{"formula": "gaseous InMe3(py)⁺", "case": "doublet, cation of: trimethyl(pyridine)indium", "xc": "ωB97X-D3(BJ)", "largest angle subtended at In by C and N [deg]": 103}
{"formula": "gaseous InMe2(dmp)⁺", "case": "doublet, cation of: (3-dimethylaminopropyl)dimethylindium (DADI)", "xc": "ωB97X-D3(BJ)", "largest angle subtended at In by C and N [deg]": 105}
{"formula": "gaseous InMe2(dmp)", "case": "name: (3-dimethylaminopropyl)dimethylindium (DADI)", "xc": "ωB97X-D3(BJ)", "largest angle subtended at In by C and N [deg]": 102}